crystal & system & method & remark & relative energy with respect to the ferroelectric Pca2_1 phase [meV per formula unit] \\
\hline
aluminum and hydrogen co-doped monoclinic Hf₀.₅Zr₀.₅O₂ (P21/c) with cation-site and anion-site dopant fractions of 3.12% and 1.56% respectively & σ = 0, single SQS configuration, Zr₁₆Hf₁₅AlO₆₃H & HSE06 on r2SCAN+rVV10 geometries & not checked against measurements & -64.3 \\
monoclinic (P21/c) Hf0.25Zr0.75O2 with Ca on 6.25% of the cation sites and compensating vacancies on 3.12% of the O sites & stress-free, one quasi-random Zr23Hf7Ca2O62 cell & r2SCAN+rVV10 & not checked against measurements & -25.7 \\
tetragonal polymorph of Hf₀.₅Zr₀.₅O₂ (P42/nmc) with 3.12% of its cation sites taken by Ca and 3.12% by W & σ = 0, single SQS configuration, Hf₁₅Zr₁₅CaWO₆₄ & r2SCAN+rVV10 & this method missed its lab check & 34.6 \\
monoclinic (P21/c) HfO2 with La on 12.5% of the cation sites and compensating vacancies on 3.12% of the O sites, with the dopants filling adjacent cation planes in turn, normal to the polar phase's a axis & stress-free, Hf28La4O62 cell & HSE06 on r2SCAN+rVV10 geometries & not checked against measurements & -41.4 \\
tetragonal (P42/nmc) Hf₀.₂₅Zr₀.₇₅O₂:Ba with Ba at a cation-site fraction of 3.12% and compensating V_O at an O-site fraction of 1.56% & σ = 0, single SQS configuration, Zr₂₄Hf₇BaO₆₃ & r2SCAN+rVV10 & this method missed its lab check & 30.6 \\
antipolar orthorhombic (Pbca) ZrO2 with Y on 3.12% of the cation sites and V on 3.12% of the cation sites & stress-free, one quasi-random Zr30YVO64 cell & DFT (r2SCAN) & not checked against measurements & 1.2 \\
(Sc, P):HfO₂, antipolar orthorhombic Pbca, Sc/(all cations) = 9.38%, P/(all cations) = 9.38% & σ = 0, single SQS configuration, Hf₂₆Sc₃P₃O₆₄ & r2SCAN+rVV10 & not checked against measurements & 12.4 \\
(Ca, Ta):Hf₀.₅Zr₀.₅O₂, antipolar orthorhombic Pbca, Ca/(all cations) = 6.25%, Ta/(all cations) = 12.5% & σ = 0, single SQS configuration, Hf₁₃Zr₁₃Ta₄Ca₂O₆₄ & DFT (PBEsol) & not checked against measurements & -12.2 \\
antipolar orthorhombic ZrO₂ (Pbca) with 6.25% of the cations replaced by Sc and 3.12% of the anions by Cl & σ = 0, single SQS configuration, Zr₃₀Sc₂O₆₂Cl₂ & DFT (PBEsol) & not checked against measurements & -14.7 \\
antipolar orthorhombic (Pbca) HfO2 with Y on 12.5% of the cation sites and compensating vacancies on 3.12% of the O sites, with the dopants filling adjacent cation planes in turn, normal to the polar phase's b axis & stress-free, Hf28Y4O62 cell & DFT (PBEsol) & not checked against measurements & 0.9 \\
tetragonal (P42/nmc) Hf0.75Zr0.25O2 with Al on 12.5% of the cation sites and compensating vacancies on 3.12% of the O sites & stress-free, one quasi-random Hf21Zr7Al4O62 cell & DFT-LDA & the same calculation in r2SCAN+rVV10 missed its lab check; the tetragonal cell is distorted, and is tetragonal only on average & -48.8 \\
tetragonal (P42/nmc) ZrO2 with Sc on 12.5% of the cation sites and W on 6.25% of the cation sites & stress-free, one quasi-random Zr26Sc4W2O64 cell & DFT (PBEsol) & the same calculation in r2SCAN+rVV10 missed its lab check & -0.7 \\
monoclinic (P21/c) Hf0.5Zr0.5O2 with Se on 1.56% of the anion sites & stress-free, one quasi-random Hf16Zr16O63Se cell & DFT-LDA & not checked against measurements & -50.5 \\
monoclinic (P21/c) Hf0.5Zr0.5O2 with Mg on 6.25% of the cation sites and W on 6.25% of the cation sites & stress-free, one quasi-random Hf14Zr14Mg2W2O64 cell & HSE06 on r2SCAN+rVV10 geometries & not checked against measurements & -58.8 \\
tetragonal polymorph of ZrO₂ (P42/nmc) with 3.12% of its cation sites taken by Ba and 6.25% by Nb & σ = 0, single SQS configuration, Zr₂₉Nb₂BaO₆₄ & DFT (PBEsol) & the same calculation in r2SCAN+rVV10 missed its lab check & 16.1 \\
monoclinic (P21/c) HfO2 with Sr on 3.12% of the cation sites and Nb on 6.25% of the cation sites & stress-free, one quasi-random Hf29Nb2SrO64 cell & DFT-LDA & not checked against measurements & -42.9 \\